[HSE06] HfZr2NbN4 in P4/mmm: calculated bandgap = 0.0 eV
[GW (G₀W₀@r2SCAN)] NaCl-type LiI: calculated bandgap = 6.3 eV; vs experimental value: band gap = 6.1 eV (NaCl structure)
[HSE06] Zr4AgZn in P4/mmm, (110) surface, 9.2 Å film: calculated bandgap = 0.0 eV
[TPSS] Ba2As3P3 in Cm: calculated bandgap = 0.6 eV